{"formula": "LaCo2BSi", "sg": "I4mm", "xc": "PBEsol+DMFT", "largest persistent d-electron local moment in the paramagnet [μB]": 0.095, "instantaneous d-shell moment (maximum over sites) [μB]": 1.394, "effective mass enhancement": 1.163}
{"formula": "TiNiSi", "sg": "P6₃mc", "xc": "PBEsol+DMFT", "largest persistent d-electron local moment in the paramagnet [μB]": 0.061, "instantaneous d-shell moment (maximum over sites) [μB]": 1.616, "effective mass enhancement": 1.201}
{"formula": "CuCrO2", "sg": "Cmcm", "case": "at 4.5 GPa", "xc": "PBEsol+DMFT", "largest persistent d-electron local moment in the paramagnet [μB]": 2.866, "instantaneous d-shell moment (maximum over sites) [μB]": 3.024}
{"formula": "CoNi₂Ga", "sg": "P4/mmm", "xc": "PBEsol+DMFT", "largest persistent d-electron local moment in the paramagnet [μB]": 1.176, "instantaneous d-shell moment (maximum over sites) [μB]": 1.670, "effective mass enhancement": 3.098}
{"formula": "TiPdIn", "sg": "Cmcm", "case": "on the lattice of HfPdIn", "xc": "PBEsol+DMFT", "largest persistent d-electron local moment in the paramagnet [μB]": 0.501, "instantaneous d-shell moment (maximum over sites) [μB]": 1.705, "effective mass enhancement": 1.496}
{"formula": "Mg₂Ru₂P", "sg": "P4/mbm", "xc": "PBEsol+DMFT", "largest persistent d-electron local moment in the paramagnet [μB]": 0.064, "instantaneous d-shell moment (maximum over sites) [μB]": 1.374, "effective mass enhancement": 1.142}
{"formula": "TaMo2N3", "sg": "R32", "xc": "PBEsol+DMFT", "largest persistent d-electron local moment in the paramagnet [μB]": 0.124, "instantaneous d-shell moment (maximum over sites) [μB]": 1.683, "effective mass enhancement": 1.108}
{"formula": "Ir2RhAg", "sg": "Pmm2", "xc": "PBEsol+DMFT", "largest persistent d-electron local moment in the paramagnet [μB]": 0.108, "instantaneous d-shell moment (maximum over sites) [μB]": 1.260, "effective mass enhancement": 1.069}
{"formula": "YMn₂In", "sg": "R3m", "xc": "PBEsol+DMFT", "largest persistent d-electron local moment in the paramagnet [μB]": 1.512, "instantaneous d-shell moment (maximum over sites) [μB]": 2.525, "effective mass enhancement": 2.669}
{"formula": "Nb3CN2", "sg": "I4/mmm", "xc": "PBEsol+DMFT", "largest persistent d-electron local moment in the paramagnet [μB]": 0.084, "instantaneous d-shell moment (maximum over sites) [μB]": 1.631, "effective mass enhancement": 1.091}
{"formula": "TaRu₃", "sg": "Pm3̄m", "xc": "PBEsol+DMFT", "largest persistent d-electron local moment in the paramagnet [μB]": 0.139, "instantaneous d-shell moment (maximum over sites) [μB]": 1.548, "effective mass enhancement": 1.194}
{"formula": "RhAu", "sg": "I4₁/amd", "xc": "PBEsol+DMFT", "largest persistent d-electron local moment in the paramagnet [μB]": 0.360, "instantaneous d-shell moment (maximum over sites) [μB]": 1.292, "effective mass enhancement": 1.399}
{"formula": "Nb₅In", "sg": "P6̄2m", "case": "constrained to the Zr₅In lattice", "xc": "PBEsol+DMFT", "largest persistent d-electron local moment in the paramagnet [μB]": 0.211, "instantaneous d-shell moment (maximum over sites) [μB]": 1.803, "effective mass enhancement": 1.174}
{"formula": "iron", "sg": "Fm3̄m", "case": "under 5 GPa pressure", "xc": "PBEsol+DMFT", "largest persistent d-electron local moment in the paramagnet [μB]": 0.582, "instantaneous d-shell moment (maximum over sites) [μB]": 1.899, "effective mass enhancement": 1.858}
{"formula": "Sr₄IrRu", "sg": "P4/mmm", "xc": "PBEsol+DMFT", "largest persistent d-electron local moment in the paramagnet [μB]": 0.256, "instantaneous d-shell moment (maximum over sites) [μB]": 1.236, "effective mass enhancement": 1.157}
{"formula": "zinc metavanadate", "sg": "C2", "xc": "PBEsol+DMFT", "largest persistent d-electron local moment in the paramagnet [μB]": 0.060, "instantaneous d-shell moment (maximum over sites) [μB]": 1.468}
{"formula": "chromium(II) selenide", "sg": "P6₃/mmc", "xc": "PBEsol+DMFT", "remark": "not the ground state", "largest persistent d-electron local moment in the paramagnet [μB]": 3.764, "instantaneous d-shell moment (maximum over sites) [μB]": 3.934}
{"formula": "Ba₂LaRuO₆", "sg": "R3̄", "xc": "PBEsol+DMFT", "remark": "not the ground state", "largest persistent d-electron local moment in the paramagnet [μB]": 2.394, "instantaneous d-shell moment (maximum over sites) [μB]": 2.704}
{"formula": "half-Heusler NbIrGe", "xc": "PBEsol+DMFT", "largest persistent d-electron local moment in the paramagnet [μB]": 0.000, "instantaneous d-shell moment (maximum over sites) [μB]": 1.682}
{"formula": "V₆WO₁₂", "sg": "R3̄", "xc": "PBEsol+DMFT", "largest persistent d-electron local moment in the paramagnet [μB]": 1.941, "instantaneous d-shell moment (maximum over sites) [μB]": 2.152}
{"formula": "Zr₃Ti₂Ag", "sg": "P4/mmm", "xc": "PBEsol+DMFT", "largest persistent d-electron local moment in the paramagnet [μB]": 0.156, "instantaneous d-shell moment (maximum over sites) [μB]": 1.649, "effective mass enhancement": 1.084}
{"formula": "TiV₂S₄Se₂", "sg": "P3̄m1", "case": "constrained to the TiSn₂S₄Se₂ lattice", "xc": "PBEsol+DMFT", "largest persistent d-electron local moment in the paramagnet [μB]": 1.276, "instantaneous d-shell moment (maximum over sites) [μB]": 2.065, "effective mass enhancement": 2.292}
{"formula": "manganese thiochromite", "sg": "P1̄", "case": "constrained to the MnCr₂Se₄ lattice", "xc": "PBEsol+DMFT", "largest persistent d-electron local moment in the paramagnet [μB]": 4.707, "instantaneous d-shell moment (maximum over sites) [μB]": 4.740}
{"formula": "TaMoVCrC₂", "sg": "P4mm", "case": "-2% strain applied along the [110] axis", "xc": "PBEsol+DMFT", "largest persistent d-electron local moment in the paramagnet [μB]": 0.231, "instantaneous d-shell moment (maximum over sites) [μB]": 1.921, "effective mass enhancement": 1.175}